First-principles data

Q: What does DFT (r2SCAN) give for tetragonal BaIrMgZn2 (space group P4/mmm, tetragonal)?
A: The n(Ba 5p) per atom summed over filled states is 6.0, the DOS-weighted average of E − EF over occupied Ba 5p states is -14.21 eV, the n(Ir 5d) per atom summed over filled states is 8.8, the DOS-weighted average of E − EF over occupied Ir 5d states is -2.33 eV, the n(Zn 3d) per atom summed over filled states is 10 and the DOS-weighted average of E − EF over occupied Zn 3d states is -6.84 eV.

Q: What does DFT (r2SCAN) give for monoclinic Pt5Sc (space group C2/m, monoclinic)?
A: The Sc 3d PDOS at EF (states/eV/Sc atom) is 0.17 and the Pt 5d PDOS at EF (states/eV/Pt atom) is 0.88.